DFT results

At the DFT-PBEsol level, Y2ZnSnO6 (yttrium zinc tin oxide) (space group C2/m, monoclinic) shows a hole mass (harmonic mean over directions) of 0.966 m_e.

At the HLE17 level, wolframite-type InVO4 (space group P2/c) shows a hole mass (harmonic mean over directions) of 1.409 m_e.

At the DFT (LDA) level, Sn6H16O4P2 (space group P-1, triclinic) shows a hole mass (harmonic mean over directions) of 1.409 m_e.

At the r2SCAN+D3(BJ) level, C6H8N8O8 (space group C2/m, monoclinic) (under an applied pressure of 3 GPa) shows a hole mass (harmonic mean over directions) of 1.072 m_e.

At the DFT-r2SCAN level, Mg2ZnSe2Te (space group Cmc2_1, orthorhombic) shows a hole mass (harmonic mean over directions) of 0.513 m_e.

At the N12 level, CaBiSe2Br (space group C2/m, monoclinic) (-1.5% biaxial strain parallel to (001)) shows a hole mass (harmonic mean over directions) of 1.778 m_e.

At the DFT-r2SCAN level, Ga3N2As (space group R32, rhombohedral) shows a hole mass (harmonic mean over directions) of 1.818 m_e.

At the SCAN level, KPbBr3 (space group Pnma) shows a hole mass (harmonic mean over directions) of 1.849 m_e.

At the DFT-r2SCAN level, Cs2BaPb2Te4 (cesium barium lead telluride) (space group C2/m, monoclinic) shows a hole mass (harmonic mean over directions) of 1.139 m_e.

At the r2SCAN+D3(BJ) level, C14H18Br2N2Pd (space group P-1, triclinic) (under an applied pressure of 2 GPa) (remark: doubtful) shows a hole mass (harmonic mean over directions) of 4.138 m_e.

According to DFT-PBEsol, PbPtO3 (space group Cmcm) (remark: doubtful: the gap is so narrow that the bands may be inverted) has a hole mass (harmonic mean over directions) of 0.778 m_e.

According to DFT (LDA), wurtzite aluminum phosphide (-0.75% biaxial strain parallel to (0001)) has a hole mass (harmonic mean over directions) of 0.440 m_e, an energy relative to the unstrained cell of 1.521 meV/atom and a mean in-plane stress, positive in tension of -1.544 GPa.

According to DFT-PBEsol, MgZn3Hg2Te6 (space group C2) (+1.6% biaxial strain in the (001) plane) has a hole mass (harmonic mean over directions) of 0.126 m_e, an energy relative to the unstrained cell of 2.338 meV/atom and a mean in-plane stress, positive in tension of 0.757 GPa.

At the DFT-r2SCAN level, delafossite silver gallium oxide (space group R-3m, rhombohedral) (+2.25% biaxial strain parallel to (0001)) shows a hole mass (harmonic mean over directions) of 0.972 m_e, an energy relative to the unstrained cell of 11.39 meV/atom and a mean in-plane stress, positive in tension of 6.664 GPa.

At the DFT (LDA) level, magnesium orthostannate (space group C2/m, monoclinic) shows a hole mass (harmonic mean over directions) of 2.540 m_e.

According to DFT-r2SCAN, Mg3HgSe2Te2 (space group Amm2, orthorhombic) has a hole mass (harmonic mean over directions) of 0.325 m_e and a median energy of the optical transitions of 5.386 eV.